First-principles data

gas-phase dissociative ionization e⁻ + RuMeCl2 → RuMeCl⁺ + Cl + 2 e⁻ / CCSD(T)//ωB97X-D3(BJ) (remark: not checked against measurements) / thermochemical threshold energy at 0 K: 11.83 eV
Ca and Nb co-doped wurtzite GaN (4.17% and 2.08% of cation sites, respectively), stress-free, one quasi-random Ga45Ca2NbN48 cell, uniform polarization reversal through the layered hexagonal structure / r²SCAN+rVV10 / mean travel of the anions relative to the cations: 1.271 Å / effective charge of an anion over its travel: -2.98 e
isolated system of one neutral potassium atom and one neutral lanthanum atom, lowest electronic state found, relative to the separate atoms / scalar-relativistic MP2 (remark: not checked against measurements) / interaction energy (0.45 Å apart): 2440.0 eV / interaction energy (0.5 Å apart): 1817.9 eV / interaction energy (0.6 Å apart): 1027.6 eV / interaction energy (0.7 Å apart): 617.2 eV / interaction energy (0.8 Å apart): 397.2 eV / interaction energy (0.9 Å apart): 267.8 eV
second intermediate in the aqueous cleavage of the Si-O bond of Si(OSiH3)F2-OSiH3 (a cluster model of SiO2) by H3PO4 with H3O⁺, 3 further explicit waters, etchant at 1 mol/L, its parts already together, associative path; at this point: adduct / ωB97M-V/SMD//B3LYP-D4 / Si-O Wiberg bond order (bond to the leaving group): 0.71 / intrinsic atomic orbital charge on the central Si: 1.99 e / intrinsic atomic orbital charge on the leaving O: -1.01 e
gaseous MoOCl(OtBu), name: (tert-butoxo)chlorooxomolybdenum / ωB97X-D3(BJ) / shortest Mo-O distance (center to ligand): 1.656 Å / longest Mo-O distance (center to ligand): 1.863 Å / Mo-Cl distance: 2.292 Å / smallest Cl-Mo-O angle: 115 degrees / largest Cl-Mo-O angle: 117 degrees / O-Mo-O angle: 127 degrees
B/P co-doped amorphous silica (3 B and 2 P per 14 Si, Si28B6P4O75 supercell), reaction Si-O + HF → Si-F + H-O of one molecule with one Si-O bond, at one 1.63 Å bond picked for a low transition state, with the attacked Si bonded to 4 O, and the leaving O to 2 Si at an angle of 126° to the bond / rev-vdW-DF2 on r²SCAN+rVV10 geometries (remark: barely checked against measurements; the glass is a bond-switching model; probably about 0.2 eV too low, to judge by coupled cluster on molecules; the highest of 2 saddles) / transition-state energy (relative to the free gas and the empty glass): 0.58 eV / activation barrier (from the molecule's lowest state beside the bond): 0.75 eV
orthorhombic GeSe, nitrogen dopant on a selenium site / r²SCAN+rVV10 with HSE06 band edges (remark: this method missed its lab check) / highest stable charge: 0.00 e / lowest stable charge: -1 e
low-density a-InGaZnO4 (ρ = 4.75 g/cm³), O atom (bonded to 1 In and 2 Ga; 3.19 Å from the defect) at interstitial H (charge -1; as H on metal; nearest metals Zn at 1.7 Å, In at 2.2 Å, In at 2.2 Å, Ga at 2.9 Å and In at 3.3 Å) / DFT (r2SCAN) (remark: not checked against measurements; a learned potential made the glass; usually not the lowest form at this charge; includes a lasting rearrangement of the glass; without the cell's charged background, about 0.2 eV higher per unit of positive charge; with the core hole its sign may differ) / initial-state O 1s binding-energy shift (relative to its element's mean in the defect-free film): -0.14 eV / initial-state O 1s binding-energy shift (relative to the same atom without the defect): -0.10 eV
free-standing Hf0.5Zr0.5O2 slab (parent phase: polar orthorhombic Pca21, orientation: (001), cation layers: 6), polar axis c, Hf and Zr in alternate planes, with 1 H2O taken up on each face per 26 Å² cell, faces named by its polarization as cut / r²SCAN+rVV10 (remark: not checked against measurements; the film left that phase as it relaxed, and what it became depends on the search) / excess stress per face along the cell's 5.04 Å edge (positive if tensile): -2.70 N/m / excess stress per face perpendicular to the cell's 5.04 Å edge (positive if tensile): 4.55 N/m / magnitude of the shear excess stress per face along the cell's 5.04 Å edge: 1.23 N/m
zinc-blende SiGe in #216, hydrogen-vacancy pair (H_i–V_Si), an ordered alloy, charge +1, atom: Ge with 1 H at 1.54 Å and 3 Si at 2.39 Å, 1.5 Å from the defect / r²SCAN ΔSCF (remark: such values missed their lab check; one k-point can split like atoms by about 0.3 eV) / core-level Ge 2p binding-energy shift (relative to the perfect crystal): 0.06 eV / initial-state part of the Ge 2p shift (relative to the perfect crystal): -0.02 eV / final-state (screening) part of the Ge 2p shift (relative to the perfect crystal): 0.08 eV
the reaction cyclo[C(CH3)(O)CHCHCHCH]* → CH3C(O)CHCHCHCH* on Ir(111) / harmonic transition-state theory on rev-vdW-DF2 (remark: this method missed its lab check on barriers) / log10 of the forward rate constant in s⁻¹ (200 °C): 6.0 / log10 of the forward rate constant in s⁻¹ (300 °C): 7.4 / log10 of the forward rate constant in s⁻¹ (400 °C): 8.3 / log10 of the backward rate constant in s⁻¹ (300 °C): 4.9
RhAl in Pm-3m, randomly placed Ru atoms on Rh sites, 11.8 per 100 lattice sites, or 24% of the Rh sites / DFT (PBEsol) / density: 8.20 g/cm³ / volume change from the perfect crystal with as many sites (uncertain by 0.5 points or more): 0.0 %
pristine (100) surface of TiN, reaction Ru(chd)(CO)3 → Ru(chd)(CO)2* + CO* (Ru(chd)(CO)3 = tricarbonyl(1,3-cyclohexadiene)ruthenium) at a full inhibitor layer of pyridine (bound by pyridine → C5H4N* + ½ H2; 4.5 per nm²), less one molecule per cell,, 1.78 nm² cell, gas at 10 Pa / transition-state theory on rev-vdW-DF2//r²SCAN+rVV10 (remark: not checked against measurements; the product can fall back, so it assumes a further step that takes 1 s; with estimated vibrations) / log10 of the net rate per site in s⁻¹, ignoring competing reactions (150 °C): -19.3 / log10 of the net rate per site in s⁻¹, ignoring competing reactions (250 °C): -18.5 / log10 of the net rate per site in s⁻¹, ignoring competing reactions (350 °C): -17.9
amorphous mixed oxide of indium, gallium and zinc in the atomic proportions 2:1:2, In atom (bonded to 5 O; 3.84 Å from the defect) at an O vacancy holding two H (charge +2; as one H on metal and a hydroxyl; the missing O was bonded to 2 In and 2 Zn; nearest metals In at 2.2 Å, In at 2.6 Å, Zn at 2.7 Å, Zn at 3.0 Å and In at 3.8 Å) / LAK on r²SCAN geometries (remark: such values missed their lab check, which had only other elements; a learned potential made the glass; the structure isn't a minimum in HSE06) / quadrupole coupling C_Q of ¹¹⁵In: 115 MHz
rearrangement of surface-bound C6 from its cyclic to its open-chain isomer on the Si-terminated (110) facet of Mo3Si, chain-C6: a chain of bare carbon atoms, ring-C6: a ring of bare carbon atoms / harmonic transition-state theory on optB88-vdW//rev-vdW-DF2 (remark: the same calculation in rev-vdW-DF2 missed its lab check on barriers) / log10 of the forward rate constant in s⁻¹ (200 °C): 6.4 / log10 of the forward rate constant in s⁻¹ (300 °C): 7.6 / log10 of the forward rate constant in s⁻¹ (400 °C): 8.5 / log10 of the backward rate constant in s⁻¹ (300 °C): -0.5
Si-O bond breaking on silicon (modeled by the cluster Si(SiH3)3-OH) by an aqueous HF etchant, 3 further explicit waters, etchant at 1 mol/L, associative path / LC-ωPBE-D3(BJ)/SMD//B3LYP-D4 (remark: this method missed its lab check; the change with temperature is unreliable) / log10 of the Eyring rate per bond in s⁻¹ (80 °C, 1 mol/L of etchant): 0.8